rhombohedral MgPbO₃ [R3̄] (under an applied pressure of 5 GPa) was studied in PBEsol+SOC (remark: doubtful: it includes the strain energy of another functional's geometry), where its enthalpy relative to the R3c structure equals 20.31 meV/atom.